Calculated properties

Task: estimate the r2SCAN+rVV10 result for a lone cobalt adatom on a pseudomorphic Zn monolayer film on Cu(100) (remark: the added element's arrangement is assumed).
Answer: d_TS(ad–Zn), shortest, lowest-barrier hop 2.34 Å, height h at the TS of the most favorable hop, above the top atom of the clean surface 1.85 Å, Bader partial charge at the lowest-barrier hop's transition state 0.05 e and magnitude of the adatom's Hirshfeld spin moment at the transition state of the lowest-barrier hop 2.05 μB

Q: What does r2SCAN+rVV10 give for a single P adatom on the Zn(0001) surface?
A: The d_TS(ad–Zn), shortest, lowest-barrier hop is 2.29 Å, the height h at the TS of the most favorable hop, above the top atom of the clean surface is 1.81 Å, the Bader partial charge at the lowest-barrier hop's transition state is -0.67 e and the magnitude of the adatom's Hirshfeld spin moment at the transition state of the lowest-barrier hop is 0.00 μB.